Computed values

formula; space group; theory; volume [Å³ per atom]
CsCl-type AuLi; Pm-3m; PBE+D4; 14.4